ωB97X-D3(BJ) gives gaseous Ga(OMe) (name: methoxogallium) a r(Ga-O) of 1.792 angstrom.